Calculated properties

SnInSeCl (space group Pmn2₁, no. 31)
functional: optB86b-vdW
net magnetization: 0.00 Bohr magnetons per atom

TaBiO₄ (space group C2/c, no. 15)
functional: DFT-HSE06
net magnetization: 0.00 Bohr magnetons per atom

AlZrLiSi₂ (space group P3m1, no. 156)
functional: DFT-r2SCAN
net magnetization: 0.00 Bohr magnetons per atom

Ga₂PbO₄ (space group Ama2, no. 40)
functional: DFT-r2SCAN
net magnetization: 0.00 Bohr magnetons per atom